DFT results

RhCoNiAl3 (P4mm, No. 99), point defect Cu(Rh), 1 in 4 by r2SCAN meta-GGA (remark: doubtful: it includes the strain energy of another functional's geometry) => substitutional energy 1.94 eV
LaCuS2 (P21/c, No. 14), point defect I(S) (3-fold site), 1 in 16 by DFT (PBEsol) => substitutional energy 1.62 eV
Ag3AsS4 (Pmn21, No. 31), vanadium substituting for silver (site 2 of 2), 1 in 12 by MACE-MPA-0 (machine-learned potential) => substitutional energy -1.76 eV
Mg3Au2In (Pmc21, No. 26), point defect Pb(In), 1 in 4 by DFT (PBEsol) => substitutional energy 0.37 eV
beta-ZnP2, point defect Cu(Zn) (site 1 of 2), 1 in 8 by optB86b-vdW (remark: doubtful: it includes the strain energy of another functional's geometry) => substitutional energy 0.35 eV
CaY2Cu2Al7 (R-3m, No. 166), point defect Ga(Al) (6-fold site), 1 in 28 by DFT-LDA (remark: doubtful: it includes the strain energy of another functional's geometry) => substitutional energy -0.12 eV
HfFeAl5 (P4/mmm, No. 123), point defect Mo(Fe), 1 in 4 by r2SCAN meta-GGA => substitutional energy 1.30 eV
Ta2Si (I4/mcm, No. 140), point defect Pb(Si), 1 in 8 by r2SCAN+rVV10+SOC => substitutional energy 4.61 eV
Co3NiSi8 (P4/mmm, No. 123), point defect Al(Co) (site 1 of 2), 1 in 12 by HSE06 hybrid DFT => substitutional energy 2.60 eV
Ti2InN MAX phase, point defect Mg(Ti), 1 in 16 by HSE06 hybrid DFT => substitutional energy 1.47 eV
MoSi2-type Au2Al (I4/mmm), Mg substituting for Al, 1 in 9 by HSE06 hybrid DFT => substitutional energy -0.51 eV
D03 Fe3Ga, point defect Zr(Fe) (next to 8 Fe), 1 in 24 by MS1 (remark: doubtful: it includes the strain energy of another functional's geometry) => substitutional energy -0.17 eV
HfTe5 (Cmcm), Sn substituting for Hf, 1 in 6 by DFT-LDA (remark: doubtful: it includes the strain energy of another functional's geometry) => substitutional energy 3.49 eV
CsHS2O7 (P-1), N substituting for O (site 7 of 7), 1 in 28 by HSE06 hybrid DFT => substitutional energy 4.06 eV
Sc4SbTe3 (C2/m, No. 12), point defect I(Te) (site 1 of 2), 1 in 18 by r2SCAN meta-GGA => substitutional energy 1.12 eV
Ga3Al5P8 (Amm2, No. 38), point defect Zn(Ga) (site 2 of 2), 1 in 6 by DFT-LDA (remark: doubtful: it includes the strain energy of another functional's geometry) => substitutional energy 1.09 eV
VNb2TaO8 (P2/m, No. 10), point defect Fe(Nb), 1 in 4 by TM (remark: doubtful: it includes the strain energy of another functional's geometry) => substitutional energy 2.09 eV
Sc3Zn4Si2 (P31m, No. 157), point defect Ge(Si), 1 in 6 by rev-vdW-DF2 (remark: doubtful: it includes the strain energy of another functional's geometry) => substitutional energy -0.06 eV
SbTeSe (C2/m, No. 12), point defect C(Sb), 1 in 12 by DFT (PBEsol) => substitutional energy 3.64 eV
ScRhAu2 (I4/mmm, No. 139), point defect Zr(Sc), 1 in 9 by DFT (PBEsol) => substitutional energy -0.17 eV
Cs2SrCdAs2 (P-4m2), Ra substituting for Cs, 1 in 8 by PET-MAD-S 1.6+D3(BJ) (machine-learned potential) => substitutional energy -0.34 eV
LaCoNiAs2 (Cmme), P substituting for As (4-fold site), 1 in 12 by DFT (PBEsol) => substitutional energy -0.61 eV
Sc3Pt2Au (P4/mmm, No. 123), point defect Cu(Pt), 1 in 8 by OFR2 (remark: doubtful: it includes the strain energy of another functional's geometry) => substitutional energy 1.73 eV
Cd2HgZnSe4 (Amm2, No. 38), point defect In(Cd), 1 in 8 by DFT (PBEsol) => substitutional energy 0.61 eV
wurtzite-stannite Cu2CdGeS4 (Pmn21, No. 31), point defect As(S) (site 2 of 3), 1 in 16 by MACE-MPA-0 (machine-learned potential) => substitutional energy 1.11 eV
Y2CuNi3Ge4 (P-4m2, No. 115), point defect As(Ge) (site 2 of 3), 1 in 12 by rev-vdW-DF2 (remark: doubtful: it includes the strain energy of another functional's geometry) => substitutional energy 0.00 eV
InGaN2 (Cm, No. 8), point defect C(N) (site 8 of 8), 1 in 16 by HSE06 hybrid DFT (remark: doubtful: a missing or small moment may come from starting with too little spin, or none) => substitutional energy 3.58 eV
K2N2F (P-1), P substituting for N, 1 in 14 by DFT (PBEsol) => substitutional energy 0.64 eV
TiNbCN (C2/m, No. 12), point defect W(Ti) (next to 5 C and 1 N), 1 in 12 by HSE06 hybrid DFT (remark: doubtful: it includes the strain energy of another functional's geometry) => substitutional energy 2.76 eV
Sc3Cu4Sn2 (P31m, No. 157), point defect Zn(Cu) (9-fold site), 1 in 12 by WC (remark: doubtful: it includes the strain energy of another functional's geometry) => substitutional energy -0.40 eV
Rb2NaMgF6 (I4/mmm), Ba substituting for Rb, 1 in 6 by DFT (PBEsol) => substitutional energy -6.46 eV
M-YNbO4, point defect Rh(Nb), 1 in 4 by r2SCAN meta-GGA => substitutional energy 9.30 eV